## NiCu5Al2 in P4/mmm, No. 123, neutral nickel on the copper site (next to 4 Al and 8 Cu), 32-atom cell, μi = μi(pure element)
hybrid DFT (HSE06) results
remark: doubtful: it includes the strain energy of another functional's geometry
E_f: -0.34 eV

## TlMo2O2Cl7 in P-1, neutral O vacancy (site 1 of 2), 24-atom cell, from the pure elements
DFT-PBEsol results
E_f: 3.76 eV

## Ga5NPAs3 in Cm, No. 8, neutral gallium vacancy (site 2 of 5), 30-atom cell, μi = μi(pure element)
DFT-PBEsol results
E_f: 3.33 eV

## ordered Hf0.75Zr0.25S1.25Te0.75 in Pm, No. 6, neutral hafnium vacancy (4-fold site), 24-atom cell, μi = μi(pure element)
r2SCAN+rVV10 results
remark: doubtful: it includes the strain energy of another functional's geometry
E_f: 5.88 eV

## Rb2KAt3 in P-3m1, No. 164, neutral potassium vacancy, 24-atom cell, μi = μi(pure element)
DFT (r2SCAN) results
E_f: 4.36 eV

## Au7Al3 in P63mc, No. 186, neutral aluminum on the gold site (12-fold site), supercell of 40 atoms, under aluminum-rich conditions
SCAN+rVV10 results
remark: doubtful: it includes the strain energy of another functional's geometry
E_f: -0.60 eV

## CaIrSn in P31m, No. 157, neutral iridium vacancy (next to 3 Ca and 6 Sn), 27-atom cell, μi = μi(pure element)
BEEF-vdW results
remark: doubtful: it includes the strain energy of another functional's geometry
E_f: 1.63 eV

## HfZr2Cr2N5 in C2/m, No. 12, neutral zirconium vacancy, 30-atom cell, μi = μi(pure element)
hybrid DFT (HSE06) results
remark: doubtful: it includes the strain energy of another functional's geometry
E_f: 2.15 eV

## Y6GaAs2Se3 in C2/m, No. 12, neutral gallium self-interstitial, 36-atom cell, μi = μi(pure element)
DFT (LDA) results
remark: doubtful: it includes the strain energy of another functional's geometry
E_f: 1.06 eV

## Pb4S3Se in Fmm2, neutral S-on-Se antisite, 32-atom cell, from the pure elements
DFT (LDA) results
remark: doubtful: it includes the strain energy of another functional's geometry
E_f: -0.23 eV

## HfZr3CN3 in P4mm, No. 99, neutral zirconium vacancy (next to 4 C and 2 N), 32-atom cell, μi = μi(pure element)
MACE-MPA-0 (machine-learned potential) results
E_f: 5.50 eV

## Y6ZnGeN8 in P-42m, No. 111, neutral nitrogen vacancy (next to 3 Y and 1 Zn), 32-atom cell, μi = μi(pure element)
r2SCAN+D3(BJ)-ATM results
remark: doubtful: the cell isn't fully relaxed
E_f: 2.61 eV

## AgInTe2 in P-4m2, No. 115, neutral silver vacancy, 32-atom cell, μi = μi(pure element)
DFT (LDA) results
E_f: 0.38 eV

## K2NaInP2 in C2/c, No. 15, neutral hydrogen in an interstitial position, 24-atom cell, μi = μi(pure element)
hybrid DFT (HSE06) results
remark: doubtful: it includes the strain energy of another functional's geometry
E_f: 1.42 eV

## Sc8FeCu2 in C2/m, neutral Fe-on-Cu antisite, 33-atom cell, from the pure elements
r2SCAN+rVV10 results
E_f: 1.26 eV

## PdCd in P4/mmm, neutral Pd vacancy, 32-atom cell, Pd-rich
DFT (r2SCAN) results
E_f: 1.20 eV

## Al2S2Se in I41md, No. 109, neutral aluminum vacancy, 40-atom cell, μi = μi(pure element)
DFT (LDA) results
remark: doubtful: it includes the strain energy of another functional's geometry
E_f: 4.54 eV

## Rh5Pt2 in I4/mmm, No. 139, neutral rhodium vacancy (site 1 of 3), supercell of 35 atoms, under rhodium-rich conditions
DFT (r2SCAN) results
E_f: 1.95 eV

## PdCuAl2 in P4/mmm, neutral Cu vacancy, 32-atom cell, from the pure elements
DFT (r2SCAN) results
E_f: 0.49 eV

## La5GeSe4 in I4/m, No. 87, neutral germanium on the selenium site, 30-atom cell, μi = μi(pure element)
DFT-PBEsol results
E_f: 2.24 eV

## TiMnTe4 in P-3m1, No. 164, neutral titanium on the tellurium site (next to 3 Mn), 24-atom cell, μi = μi(pure element)
mBEEF results
remark: doubtful: it includes the strain energy of another functional's geometry
E_f: 0.78 eV

## HfIn2 in P4/mmm, neutral Hf vacancy, 24-atom cell, Hf-rich
r2SCAN+D3(BJ) results
E_f: 1.58 eV

## YSO in Cmce, No. 64, neutral yttrium vacancy, 36-atom cell, μi = μi(pure element)
r2SCAN+D3(BJ)-ATM results
E_f: 10.62 eV

## VSi2 in I4/mmm, No. 139, neutral hydrogen in an interstitial position, supercell of 27 atoms, under vanadium-rich conditions
DFT (r2SCAN) results
E_f: 0.43 eV

## K2MgCl2I2 in I4/mmm, No. 139, neutral potassium vacancy, 35-atom cell, μi = μi(pure element)
MACE-MPA-0 (machine-learned potential) results
E_f: 2.54 eV

## Zr5Ge3O in P63/mcm, No. 193, neutral zirconium vacancy (8-fold site), 36-atom cell, μi = μi(pure element)
r2SCAN+D3(BJ)-ATM results
E_f: 2.64 eV

## CaScCuS2Te in Cmcm, No. 63, neutral scandium vacancy, 36-atom cell, μi = μi(pure element)
PET-MAD-S 1.6+D3(BJ) (machine-learned potential) results
E_f: 5.92 eV

## stillwellite-type SrBPO5, neutral hydrogen in an interstitial position, 24-atom cell, μi = μi(pure element)
mBEEF results
remark: doubtful: it includes the strain energy of another functional's geometry
E_f: 3.18 eV

## HfZrMoIr in F-43m, No. 216, neutral hafnium on the iridium site, 32-atom cell, μi = μi(pure element)
DFT-PBEsol results
E_f: 1.98 eV

## NpNi2Si2 in I4/mmm, No. 139, neutral carbon in an interstitial position, 40-atom cell, μi = μi(pure element)
DFT (LDA) results
remark: doubtful: it includes the strain energy of another functional's geometry
E_f: 1.17 eV

## Cd6SnO8 in Fm-3m, No. 225, neutral tin self-interstitial, 30-atom cell, μi = μi(pure element)
DFT-PBEsol results
E_f: 1.15 eV

## CaFe4Al8 in C2/m, No. 12, neutral boron in an interstitial position, 26-atom cell, μi = μi(pure element)
MACE-MPA-0 (machine-learned potential) results
E_f: 1.60 eV